With r2SCAN0, we obtain for B1 barium sulfide (remark: of the electrons alone, at long wavelengths) a refractive index of 2.02 and a birefringence δ of 0.000. In experiments on BaS (Fm-3m), the refractive index is 2.155 (B1, rock salt, at 589 nm).